Simulation summary

DFT (r2SCAN) gives In2GeSe [I-42d, #122] a r2SCAN phonon thermal conductivity in the a direction at room temperature from Boltzmann transport theory of 6.20 W/(m K), a BTE-calculated b-direction phonon thermal conductivity κph at room temperature in r2SCAN of 6.20 W/(m K), a c-axis phonon thermal conductivity κph at room temperature (Boltzmann transport equation, r²SCAN meta-GGA) of 5.99 W/(m K), a phonon mean-free-path at a normalised accumulated thermal conductivity of 0.5 at room temperature (Peierls–Boltzmann equation, r²SCAN) of 111.4 nm, an isotropic average of the lattice thermal conductivity tensor at room temperature without isotopic disorder (phonon Boltzmann equation, r2SCAN meta-GGA) of 6.18 W/(m K) and a fractional four-phonon contribution to the inverse lifetime of heat-carrying phonons at room temperature from Boltzmann transport theory at the r2SCAN level of 16.8 %. DFT (r2SCAN) gives monticellite (CaMgSiO4) a r2SCAN phonon thermal conductivity in the a direction at room temperature from Boltzmann transport theory of 5.09 W/(m K), a BTE-calculated b-direction phonon thermal conductivity κph at room temperature in r2SCAN of 7.74 W/(m K), a c-axis phonon thermal conductivity κph at room temperature (Boltzmann transport equation, r²SCAN meta-GGA) of 7.68 W/(m K), a phonon mean-free-path at a normalised accumulated thermal conductivity of 0.5 at room temperature (Peierls–Boltzmann equation, r²SCAN) of 25.8 nm, an isotropic average of the lattice thermal conductivity tensor at room temperature without isotopic disorder (phonon Boltzmann equation, r2SCAN meta-GGA) of 6.95 W/(m K) and a fractional four-phonon contribution to the inverse lifetime of heat-carrying phonons at room temperature from Boltzmann transport theory at the r2SCAN level of 5.0 %. As measured, it has a thermal conductivity of 3.19 W/(m K) (monticellite, 298 K). DFT (r2SCAN) gives Ba3Ir(CN)3 [P63/m] a r2SCAN phonon thermal conductivity in the a direction at room temperature from Boltzmann transport theory of 1.54 W/(m K), a BTE-calculated b-direction phonon thermal conductivity κph at room temperature in r2SCAN of 1.54 W/(m K), a c-axis phonon thermal conductivity κph at room temperature (Boltzmann transport equation, r²SCAN meta-GGA) of 2.86 W/(m K), a phonon mean-free-path at a normalised accumulated thermal conductivity of 0.5 at room temperature (Peierls–Boltzmann equation, r²SCAN) of 35.2 nm, an isotropic average of the lattice thermal conductivity tensor at room temperature without isotopic disorder (phonon Boltzmann equation, r2SCAN meta-GGA) of 1.99 W/(m K) and a fractional four-phonon contribution to the inverse lifetime of heat-carrying phonons at room temperature from Boltzmann transport theory at the r2SCAN level of 21.0 %. r2SCAN+rVV10 gives ordered Hg0.5Cd0.5O [C2/m, #12] a r2SCAN phonon thermal conductivity in the a direction at room temperature from Boltzmann transport theory of 7.26 W/(m K), a BTE-calculated b-direction phonon thermal conductivity κph at room temperature in r2SCAN of 8.64 W/(m K), a c-axis phonon thermal conductivity κph at room temperature (Boltzmann transport equation, r²SCAN meta-GGA) of 10.91 W/(m K), a phonon mean-free-path at a normalised accumulated thermal conductivity of 0.5 at room temperature (Peierls–Boltzmann equation, r²SCAN) of 29.3 nm, an isotropic average of the lattice thermal conductivity tensor at room temperature without isotopic disorder (phonon Boltzmann equation, r2SCAN meta-GGA) of 9.04 W/(m K) and a fractional four-phonon contribution to the inverse lifetime of heat-carrying phonons at room temperature from Boltzmann transport theory at the r2SCAN level of 8.1 %. DFT (r2SCAN) gives Cu2ZnSiSe4 [Pmn21] a r2SCAN phonon thermal conductivity in the a direction at room temperature from Boltzmann transport theory of 4.93 W/(m K), a BTE-calculated b-direction phonon thermal conductivity κph at room temperature in r2SCAN of 4.31 W/(m K), a c-axis phonon thermal conductivity κph at room temperature (Boltzmann transport equation, r²SCAN meta-GGA) of 5.45 W/(m K), a phonon mean-free-path at a normalised accumulated thermal conductivity of 0.5 at room temperature (Peierls–Boltzmann equation, r²SCAN) of 170.7 nm, an isotropic average of the lattice thermal conductivity tensor at room temperature without isotopic disorder (phonon Boltzmann equation, r2SCAN meta-GGA) of 4.94 W/(m K) and a fractional four-phonon contribution to the inverse lifetime of heat-carrying phonons at room temperature from Boltzmann transport theory at the r2SCAN level of 12.3 %. DFT (r2SCAN) gives MgCdSeS [P3m1, #156] a r2SCAN phonon thermal conductivity in the a direction at room temperature from Boltzmann transport theory of 10.70 W/(m K), a BTE-calculated b-direction phonon thermal conductivity κph at room temperature in r2SCAN of 10.70 W/(m K), a c-axis phonon thermal conductivity κph at room temperature (Boltzmann transport equation, r²SCAN meta-GGA) of 7.70 W/(m K), a phonon mean-free-path at a normalised accumulated thermal conductivity of 0.5 at room temperature (Peierls–Boltzmann equation, r²SCAN) of 41.1 nm, an isotropic average of the lattice thermal conductivity tensor at room temperature without isotopic disorder (phonon Boltzmann equation, r2SCAN meta-GGA) of 10.03 W/(m K) and a fractional four-phonon contribution to the inverse lifetime of heat-carrying phonons at room temperature from Boltzmann transport theory at the r2SCAN level of 19.0 %. DFT (r2SCAN) gives ordered Mg0.5Zn0.5O [I-42d, #122] a r2SCAN phonon thermal conductivity in the a direction at room temperature from Boltzmann transport theory of 28.84 W/(m K), a BTE-calculated b-direction phonon thermal conductivity κph at room temperature in r2SCAN of 28.84 W/(m K), a c-axis phonon thermal conductivity κph at room temperature (Boltzmann transport equation, r²SCAN meta-GGA) of 30.66 W/(m K), a phonon mean-free-path at a normalised accumulated thermal conductivity of 0.5 at room temperature (Peierls–Boltzmann equation, r²SCAN) of 130.8 nm, an isotropic average of the lattice thermal conductivity tensor at room temperature without isotopic disorder (phonon Boltzmann equation, r2SCAN meta-GGA) of 31.25 W/(m K) and a fractional four-phonon contribution to the inverse lifetime of heat-carrying phonons at room temperature from Boltzmann transport theory at the r2SCAN level of 5.0 %. r2SCAN+rVV10 predicts that PSe2 [P21, #4] has a r2SCAN phonon thermal conductivity in the a direction at room temperature from Boltzmann transport theory of 0.98 W/(m K), a BTE-calculated b-direction phonon thermal conductivity κph at room temperature in r2SCAN of 0.67 W/(m K), a c-axis phonon thermal conductivity κph at room temperature (Boltzmann transport equation, r²SCAN meta-GGA) of 0.96 W/(m K), a phonon mean-free-path at a normalised accumulated thermal conductivity of 0.5 at room temperature (Peierls–Boltzmann equation, r²SCAN) of 19.6 nm, an isotropic average of the lattice thermal conductivity tensor at room temperature without isotopic disorder (phonon Boltzmann equation, r2SCAN meta-GGA) of 0.91 W/(m K) and a fractional four-phonon contribution to the inverse lifetime of heat-carrying phonons at room temperature from Boltzmann transport theory at the r2SCAN level of 7.8 %. DFT (r2SCAN) predicts that ZnSnSbP [Cc, #9] has a r2SCAN phonon thermal conductivity in the a direction at room temperature from Boltzmann transport theory of 13.35 W/(m K), a BTE-calculated b-direction phonon thermal conductivity κph at room temperature in r2SCAN of 13.03 W/(m K), a c-axis phonon thermal conductivity κph at room temperature (Boltzmann transport equation, r²SCAN meta-GGA) of 13.45 W/(m K), a phonon mean-free-path at a normalised accumulated thermal conductivity of 0.5 at room temperature (Peierls–Boltzmann equation, r²SCAN) of 171.6 nm, an isotropic average of the lattice thermal conductivity tensor at room temperature without isotopic disorder (phonon Boltzmann equation, r2SCAN meta-GGA) of 14.04 W/(m K) and a fractional four-phonon contribution to the inverse lifetime of heat-carrying phonons at room temperature from Boltzmann transport theory at the r2SCAN level of 13.0 %. r2SCAN+rVV10 predicts that Er2SiBr2 [P-3m1, #164] (remark: without scattering by electrons) has a r2SCAN phonon thermal conductivity in the a direction at room temperature from Boltzmann transport theory of 9.12 W/(m K), a BTE-calculated b-direction phonon thermal conductivity κph at room temperature in r2SCAN of 9.12 W/(m K), a c-axis phonon thermal conductivity κph at room temperature (Boltzmann transport equation, r²SCAN meta-GGA) of 0.87 W/(m K), an isotropic average of the lattice thermal conductivity tensor at room temperature without isotopic disorder (phonon Boltzmann equation, r2SCAN meta-GGA) of 6.61 W/(m K) and a lattice thermal conductivity along the most conductive direction at room temperature (BTE, r2SCAN) of 9.12 W/(m K). r2SCAN+rVV10 gives Cu2InGaTe4 [I-4, #82] a r2SCAN phonon thermal conductivity in the a direction at room temperature from Boltzmann transport theory of 8.75 W/(m K), a BTE-calculated b-direction phonon thermal conductivity κph at room temperature in r2SCAN of 8.75 W/(m K), a c-axis phonon thermal conductivity κph at room temperature (Boltzmann transport equation, r²SCAN meta-GGA) of 8.17 W/(m K), a phonon mean-free-path at a normalised accumulated thermal conductivity of 0.5 at room temperature (Peierls–Boltzmann equation, r²SCAN) of 158.7 nm, an isotropic average of the lattice thermal conductivity tensor at room temperature without isotopic disorder (phonon Boltzmann equation, r2SCAN meta-GGA) of 8.68 W/(m K) and a 4ph share of heat-carrying phonon scattering at room temperature in vdW-corrected r2SCAN of 15.7 %. DFT (r2SCAN) predicts that ErAgO2 [R-3m, #166] has a r2SCAN phonon thermal conductivity in the a direction at room temperature from Boltzmann transport theory of 12.16 W/(m K), a BTE-calculated b-direction phonon thermal conductivity κph at room temperature in r2SCAN of 12.16 W/(m K), a c-axis phonon thermal conductivity κph at room temperature (Boltzmann transport equation, r²SCAN meta-GGA) of 14.20 W/(m K), a phonon mean-free-path at a normalised accumulated thermal conductivity of 0.5 at room temperature (Peierls–Boltzmann equation, r²SCAN) of 49.3 nm, an isotropic average of the lattice thermal conductivity tensor at room temperature without isotopic disorder (phonon Boltzmann equation, r2SCAN meta-GGA) of 12.97 W/(m K) and a fractional four-phonon contribution to the inverse lifetime of heat-carrying phonons at room temperature from Boltzmann transport theory at the r2SCAN level of 25.9 %. DFT (r2SCAN) predicts that PbLa3O6 [R-3, #148] has a r2SCAN phonon thermal conductivity in the a direction at room temperature from Boltzmann transport theory of 2.36 W/(m K), a BTE-calculated b-direction phonon thermal conductivity κph at room temperature in r2SCAN of 2.36 W/(m K), a c-axis phonon thermal conductivity κph at room temperature (Boltzmann transport equation, r²SCAN meta-GGA) of 2.44 W/(m K), a phonon mean-free-path at a normalised accumulated thermal conductivity of 0.5 at room temperature (Peierls–Boltzmann equation, r²SCAN) of 42.1 nm, an isotropic average of the lattice thermal conductivity tensor at room temperature without isotopic disorder (phonon Boltzmann equation, r2SCAN meta-GGA) of 2.39 W/(m K) and a fractional four-phonon contribution to the inverse lifetime of heat-carrying phonons at room temperature from Boltzmann transport theory at the r2SCAN level of 12.7 %. DFT (r2SCAN) predicts that CdSnAsP [I212121, #24] has a r2SCAN phonon thermal conductivity in the a direction at room temperature from Boltzmann transport theory of 11.09 W/(m K), a BTE-calculated b-direction phonon thermal conductivity κph at room temperature in r2SCAN of 11.60 W/(m K), a c-axis phonon thermal conductivity κph at room temperature (Boltzmann transport equation, r²SCAN meta-GGA) of 11.34 W/(m K), a phonon mean-free-path at a normalised accumulated thermal conductivity of 0.5 at room temperature (Peierls–Boltzmann equation, r²SCAN) of 341.8 nm, an isotropic average of the lattice thermal conductivity tensor at room temperature without isotopic disorder (phonon Boltzmann equation, r2SCAN meta-GGA) of 11.57 W/(m K) and a fractional four-phonon contribution to the inverse lifetime of heat-carrying phonons at room temperature from Boltzmann transport theory at the r2SCAN level of 18.2 %. DFT (r2SCAN) predicts that ZrOSe [P213, #198] has a r2SCAN phonon thermal conductivity in the a direction at room temperature from Boltzmann transport theory of 8.09 W/(m K), a BTE-calculated b-direction phonon thermal conductivity κph at room temperature in r2SCAN of 8.09 W/(m K), a c-axis phonon thermal conductivity κph at room temperature (Boltzmann transport equation, r²SCAN meta-GGA) of 8.09 W/(m K), a phonon mean-free-path at a normalised accumulated thermal conductivity of 0.5 at room temperature (Peierls–Boltzmann equation, r²SCAN) of 49.2 nm, an isotropic average of the lattice thermal conductivity tensor at room temperature without isotopic disorder (phonon Boltzmann equation, r2SCAN meta-GGA) of 8.38 W/(m K) and a fractional four-phonon contribution to the inverse lifetime of heat-carrying phonons at room temperature from Boltzmann transport theory at the r2SCAN level of 3.0 %. DFT (r2SCAN) predicts that RbZnAuS2 [Cmme, #67] has a r2SCAN phonon thermal conductivity in the a direction at room temperature from Boltzmann transport theory of 1.22 W/(m K), a BTE-calculated b-direction phonon thermal conductivity κph at room temperature in r2SCAN of 0.43 W/(m K), a c-axis phonon thermal conductivity κph at room temperature (Boltzmann transport equation, r²SCAN meta-GGA) of 1.10 W/(m K), a phonon mean-free-path at a normalised accumulated thermal conductivity of 0.5 at room temperature (Peierls–Boltzmann equation, r²SCAN) of 4.4 nm, an isotropic average of the lattice thermal conductivity tensor at room temperature without isotopic disorder (phonon Boltzmann equation, r2SCAN meta-GGA) of 0.93 W/(m K) and a fractional four-phonon contribution to the inverse lifetime of heat-carrying phonons at room temperature from Boltzmann transport theory at the r2SCAN level of 22.7 %.